First-principles data

r2SCAN+rVV10 predicts that NbIn32Sn16Te15 in P2 has a magnetization M of 0.08 Bohr magnetons per atom.
GGA-PBEsol gives Li3Cu in Fm-3m a magnetization M of 0.00 Bohr magnetons per atom.
r2SCAN meta-GGA gives Mn4Al3 in C2/m a magnetization M of 0.00 Bohr magnetons per atom.
r2SCAN meta-GGA gives La2Nb3C5 in Pmmn a magnetization M of 0.00 Bohr magnetons per atom.